Simulation summary

crystal & system & method & remark & result \\
\hline
H-decorated V_N near the interface between Si$_{3}$N$_{4}$ and the polar Al$_{0.25}$Ga$_{0.75}$N surfaces & a-Si$_{3}$N$_{4}$/Al$_{0.25}$Ga$_{0.75}$N(000$\bar{1}$) N-face, interface 2, 1.4 Å into the a-Si$_{3}$N$_{4}$ & r2SCAN meta-GGA & one site in one model; one charge is only metastable; the passivant doesn't stay bonded at the defect; its depth differs with its charge; the same calculation in HSE06 missed its lab check & thermodynamic charge transition level ε(+2/+1) referenced to the Al$_{0.25}$Ga$_{0.75}$N valence band maximum 4.31 eV \\
Ga substituting for Si near the SiO$_{2}$/Al$_{0.25}$Ga$_{0.75}$N interfaces on both polar faces & 1.2 Å into amorphous SiO$_{2}$ from interface 2 (N face, (000$\bar{1}$), of Al$_{0.25}$Ga$_{0.75}$N), site bonded to 1 N + 3 O & r2SCAN meta-GGA & one site in one model; includes a wider rearrangement of the stack; involves a charge at which the stack's own anions bond to each other; the same calculation in HSE06 missed its lab check & thermodynamic charge transition level ε(+1/-1) referenced to the Al$_{0.25}$Ga$_{0.75}$N valence band maximum 0.83 eV \\
an N vacancy near the interface of Al2O3 on Al0.25Ga0.75N(0001) & 1.5 Å into the Al0.25Ga0.75N from interface 1, the Ga face, (0001), of Al0.25Ga0.75N against Al2O3 & HISS & one site in one model; the defect moves or rebonds away from this site; includes a wider rearrangement of the stack; a lower state of another sort isn't counted; an unsure charge correction; the same calculation in HSE06 missed its lab check & thermodynamic charge transition level ε(+3/+1) referenced to the Al$_{0.25}$Ga$_{0.75}$N valence band maximum 2.42 eV \\